Computed values

Formula	System	Method	Remark	Result
amorphous InGaZnO4 (cooled at 3 K/ps)	O atom (bonded to 2 Ga and 1 Zn at 1.83 to 1.99 Å), defect-free, quenched sample 3	r2SCAN with semicore states	such values missed their lab check; a learned potential made the glass	quadrupole coupling C_Q of ¹⁷O 3.92 MHz
amorphous In-Ga oxide (In:Ga = 1:1)	O atom (bonded to 3 In and 1 Ga at 1.88 to 2.56 Å), defect-free, quenched sample 1	HSE06 on r2SCAN geometries	such values missed their lab check; a learned potential made the glass	quadrupole coupling C_Q of ¹⁷O 4.19 MHz
amorphous 1:1:2 indium-gallium-zinc oxide	O atom (bonded to 1 In and 3 Zn; 3.31 Å from the defect) at interstitial H (charge +1; as a hydroxyl; nearest metals In at 2.5 Å, Zn at 2.5 Å, In at 2.7 Å, In at 2.7 Å and Zn at 2.7 Å)	LAK on r2SCAN geometries	such values missed their lab check; a learned potential made the glass	quadrupole coupling C_Q of ¹⁷O 2.21 MHz
amorphous 1:3:2 indium-gallium-zinc oxide	O atom (bonded to 1 In, 2 Ga and 1 Zn; 3.82 Å from the defect) at interstitial H (charge +1; as a hydroxyl; nearest metals Ga at 2.4 Å, Zn at 2.6 Å, In at 2.6 Å, Ga at 2.7 Å and Zn at 2.9 Å)	HSE06 on r2SCAN geometries	such values missed their lab check; a learned potential made the glass	quadrupole coupling C_Q of ¹⁷O -2.18 MHz
amorphous gallium-zinc oxide (2:1 Ga:Zn)	O atom (bonded to 2 Ga and 1 Zn; 2.82 Å from the defect) at interstitial H (charge -1; as a hydroxyl; nearest metals Ga at 2.4 Å, Ga at 2.4 Å, Ga at 2.5 Å, Ga at 2.5 Å and Ga at 2.6 Å)	HSE06 on r2SCAN geometries	such values missed their lab check; a learned potential made the glass; metals trap two of the electrons, and in HSE06 such forms are almost never as stable as charge +1	quadrupole coupling C_Q of ¹⁷O 5.30 MHz
amorphous 1:1:4 indium-gallium-zinc oxide	O atom (bonded to 4 Zn; 3.55 Å from the defect) at an O vacancy holding one H (charge -1; as H on metal; the missing O was bonded to 1 Ga and 2 Zn; nearest metals Zn at 1.6 Å, Zn at 1.7 Å, Zn at 2.1 Å, Zn at 2.2 Å and Zn at 3.3 Å)	HSE06 on r2SCAN geometries	such values missed their lab check; a learned potential made the glass; it may ionize in a larger cell; metals trap two of the electrons, and in HSE06 such forms are almost never as stable as charge +1; includes a lasting rearrangement of the glass	quadrupole coupling C_Q of ¹⁷O 2.72 MHz
amorphous indium-zinc oxide (1:1 In:Zn)	O atom (bonded to 1 In and 3 Zn; 3.68 Å from the defect) at interstitial H (charge +1; as a hydroxyl; nearest metals Zn at 2.2 Å, Zn at 2.3 Å, In at 2.4 Å, Zn at 2.8 Å and In at 2.9 Å)	LAK on r2SCAN geometries	such values missed their lab check; a learned potential made the glass	quadrupole coupling C_Q of ¹⁷O 3.29 MHz
amorphous gallium-zinc oxide (1:5 Ga:Zn)	O atom (bonded to 1 Ga and 2 Zn at 1.78 to 1.95 Å), defect-free, quenched sample 1	r2SCAN with semicore states	such values missed their lab check; a learned potential made the glass	quadrupole coupling C_Q of ¹⁷O 4.31 MHz
amorphous indium-zinc oxide (1:3 In:Zn)	O atom (bonded to 1 In and 3 Zn; 3.40 Å from the defect) at interstitial H (charge -1; as H on metal; nearest metals Zn at 1.6 Å, Zn at 1.8 Å, Zn at 1.8 Å, Zn at 2.5 Å and Zn at 3.3 Å)	HSE06 on r2SCAN geometries	such values missed their lab check; a learned potential made the glass; usually not the lowest form at this charge	quadrupole coupling C_Q of ¹⁷O 2.73 MHz
amorphous 2:2:1 indium-gallium-zinc oxide	O atom (bonded to 2 In and 1 Ga; 2.97 Å from the defect) (the lower in coupling of 2 such) at interstitial H (charge -1; as H on metal; nearest metals In at 1.9 Å, In at 2.0 Å, In at 2.8 Å, In at 3.1 Å and In at 3.4 Å)	HSE06 on r2SCAN geometries	such values missed their lab check; a learned potential made the glass; usually not the lowest form at this charge	quadrupole coupling C_Q of ¹⁷O 4.19 MHz
amorphous 4:2:3 indium-gallium-zinc oxide	O atom (bonded to 1 Ga and 2 Zn at 1.80 to 2.03 Å), defect-free, quenched sample 3	r2SCAN meta-GGA	such values missed their lab check; a learned potential made the glass	quadrupole coupling C_Q of ¹⁷O 4.73 MHz; field-gradient asymmetry η 0.26
amorphous Ga-Zn oxide (Ga:Zn = 1:2)	O atom (bonded to 1 Ga and 2 Zn; 3.56 Å from the defect) at an O vacancy (charge +2; the missing O was bonded to 1 Ga and 2 Zn; nearest metals Zn at 2.5 Å, Zn at 2.5 Å, Ga at 2.9 Å, Ga at 3.1 Å and Ga at 3.4 Å)	LAK on r2SCAN geometries	such values missed their lab check; a learned potential made the glass; includes a lasting rearrangement of the glass	quadrupole coupling C_Q of ¹⁷O 4.94 MHz
amorphous 5:1:3 indium-gallium-zinc oxide	O atom (bonded to 2 In, 1 Ga and 1 Zn; 2.94 Å from the defect) at an O vacancy (charge +2; the missing O was bonded to 1 Ga and 2 Zn; nearest metals Zn at 2.4 Å, Ga at 2.5 Å, Zn at 2.7 Å, Zn at 3.0 Å and Zn at 3.4 Å)	HSE06 on r2SCAN geometries	such values missed their lab check; a learned potential made the glass; includes a lasting rearrangement of the glass; the sign means little, as η is near 1	quadrupole coupling C_Q of ¹⁷O -2.58 MHz
amorphous 1:2:1 indium-gallium-zinc oxide	O atom (bonded to 1 In, 1 Ga and 1 Zn; to 2 In, 1 Ga and 1 Zn without the defect; 3.72 Å from the defect) at an O vacancy holding one H (charge +1; as H on metal; the missing O was bonded to 1 In and 2 Ga; nearest metals Ga at 1.9 Å, In at 2.0 Å, Ga at 2.9 Å, In at 3.1 Å and Zn at 3.3 Å)	HSE06 on r2SCAN geometries	such values missed their lab check; a learned potential made the glass; includes a lasting rearrangement of the glass; the sign means little, as η is near 1	quadrupole coupling C_Q of ¹⁷O 2.63 MHz
amorphous In2O3	O atom (bonded to 4 In; 3.53 Å from the defect) at interstitial H (charge -1; as a hydroxyl; nearest metals In at 2.7 Å, In at 2.8 Å, In at 2.9 Å, In at 3.0 Å and In at 3.1 Å)	LAK on r2SCAN geometries	such values missed their lab check; a learned potential made the glass; it may ionize in a larger cell; metals trap two of the electrons, and in HSE06 such forms are almost never as stable as charge +1	quadrupole coupling C_Q of ¹⁷O 2.18 MHz
amorphous 10:1:1 indium-gallium-zinc oxide	O atom (bonded to 3 In at 2.07 to 2.17 Å), defect-free, quenched sample 3	r2SCAN with semicore states	such values missed their lab check; a learned potential made the glass	quadrupole coupling C_Q of ¹⁷O 6.39 MHz